Calculated properties

* hexagonal Fe3Ge: r2SCAN meta-GGA ΔH_f -0.04 eV atom⁻¹
* Nb2MoO6 [P42nm]: r2SCAN meta-GGA magnetization M 0.00 μ_B/atom
* La2GaP [Cmcm]: r2SCANh ρ_calc 5.48 g/cm3, energy above the convex hull of competing phases 13 meV per atom
* MgBe2H6 [P21/c]: r2SCAN meta-GGA shear modulus G 8 GPa, Young's modulus 20 GPa
* Tl3PbNi4O14 [R-3m]: r2SCAN meta-GGA mean atomic volume 11.0 Å³/atom
* MgHgZn2S4 [I-4]: r2SCAN meta-GGA shear modulus G 25 GPa, Young's modulus 67 GPa
* MoRe3C2 [P-6m2]: r2SCAN meta-GGA shear modulus G 258.5 GPa, Young's modulus 637 GPa
* chalcopyrite MgGeAs2: r2SCAN+rVV10 calculated energy band gap 1.26 eV
* GeSb2Po2Te2 [R-3m]: r2SCAN+D4 calculated minimum direct band gap 0.20 eV
* LiNbO3-type FeInO3 [R3c]: r2SCAN meta-GGA maximum altermagnetic spin splitting 0.30 eV, mean altermagnetic band splitting 0.038 eV, energy of the lowest non-altermagnetic order relative to the lowest altermagnetic order 62.7 meV per magnetic atom
* Co2SiB [P21]: r2SCAN meta-GGA ΔH_f -0.19 eV atom⁻¹
* Mn2VS4 [P-1]: r2SCAN+rVV10 magnetization M 0.00 μ_B/atom
* La3GdRuI5 [P1]: HSE06 hybrid DFT calculated minimum direct band gap 0.41 eV
* MnFeF6 [C2/c]: r2SCAN+U ρ_calc 3.71 g/cm3, energy above the convex hull of competing phases 15 meV per atom
* ZrV2S5 [P-1]: r2SCAN+rVV10 (remark: the magnetic order is undecided) largest atom-resolved magnetic moment 1.85 μB, energy of the lowest non-ferromagnetic order relative to the ferromagnetic state 0.0 meV per magnetic atom
* TlYNbO2 [P3]: r2SCAN meta-GGA ρ_calc 7.55 g/cm3, energy above the convex hull of competing phases 186 meV per atom, E_coh 5.86 eV atom⁻¹, Fermi-level density of states 0.26 per eV per atom
* SrNi2N2 [I41/amd]: r2SCAN meta-GGA largest atom-resolved magnetic moment 1.09 μB, saturation magnetization 0.00 T, energy of the lowest non-ferromagnetic order relative to the ferromagnetic state -14 meV per magnetic atom
* Mn3Co4Ge [I4/mmm]: r2SCAN meta-GGA K_0 206 GPa
* OsSb2O6 [C2/c]: r2SCAN meta-GGA magnetization M 0.00 μ_B/atom
* Sr2ScO3Cl [P4/nmm]: HSE06 hybrid DFT calculated energy band gap 5.55 eV
* YFe3Si2 (11-21) [P6/mmm]: r2SCAN meta-GGA surface energy 1.93 J/m²
* MgCr6ZnN2 [Fm-3m]: a learned potential, on a structure that the potential relaxed and DFT didn't equilibrium volume V_0 from ML force field relaxation only (no DFT relaxation) 11.85 Å³/atom, MLFF formation energy E_form of the MLFF-optimised structure without DFT re-optimisation -0.102 eV atom⁻¹, ML-potential decomposition energy (negative if stable, structure relaxed by the potential and not by DFT) 193 meV per atom
* Ni11Ir [P4/nmm]: r2SCAN meta-GGA shear modulus G 111 GPa, Young's modulus 285 GPa
* Co3Ag3Sb4 [Pm]: r2SCAN+rVV10 largest atom-resolved magnetic moment 0.55 μB, saturation magnetization 0.01 T, magnitude of the spin polarisation of the Fermi-level density of states 5 %